Calculated properties

crystal	symmetry	system	functional	remark	result
Ta4MoW5	P4/mmm	-	HSE	-	near-Fermi-level density of states (DOS, window half-width ≈ 0.2 eV) 0.483 states/eV per atom; Hill shear modulus 85.55 GPa; Young's modulus (Voigt–Reuss–Hill average) 232.4 GPa; elastic stiffness coefficient c11 412.7 GPa; elastic stiffness coefficient c12 217.0 GPa; elastic stiffness coefficient c13 193.6 GPa
Ca2VNi2	C2/m, #12	-	HSE	-	near-Fermi-level density of states (DOS, window half-width ≈ 0.4 eV) 0.377 states/eV per atom; largest on-site spin moment 2.463 Bohr magnetons
LuRh2PtB	P4/mmm	-	PET-OMat-S (machine-learned potential)	-	enthalpy of formation -0.9 eV/atom
KNa2Au3SbP	R3m, #160	+1.6% biaxial strain in the (0001) plane, other dimensions held	PET-OMat-S (machine-learned potential)	-	min. optical phonon freq. at Γ (imag. as negative) 32.89 cm^-1
KTlS	P3m1, #156	-	PET-OMat-S (machine-learned potential)	-	min. optical phonon freq. at Γ (imag. as negative) 76.97 cm^-1
beta-W-type Nb3In	-	-	MS-B86bl	-	near-Fermi-level density of states (DOS, window half-width ≈ 0.2 eV) 1.511 states/eV per atom
Hf2TaC3	P-3m1, #164	-	GGA-PBEsol	-	enthalpy of formation -0.9 eV/atom
TiO	P-62m, #189	+4.5% biaxial strain in the (0001) plane, other dimensions held	GGA-PBEsol	without LO-TO splitting	highest optical phonon frequency at Γ 498 cm^-1
AuSnSb	P3m1, #156	at 6 GPa	HSE	-	atomic volume 23 Å3/atom
CuPbSeTe	Pmc2_1, #26	on the lattice of SnPbSeTe	HISS	-	computed band gap 0.0 eV
Au3Pd2	Immm, #71	-	HSE	-	min. optical phonon freq. at Γ (imag. as negative) 59.62 cm^-1
Ta2GaB	P6_3/mmc, #194	-	N12	-	near-Fermi-level density of states (DOS, window half-width ≈ 0.2 eV) 0.219 states/eV per atom